Calculated properties

| Crystal | Space group | Method | Shear elastic modulus [GPa] | Modulus of elasticity [GPa] |
|---|---|---|---|---|
| Mo3NH3 | P-3m1 | r2SCAN | 74 | 202 |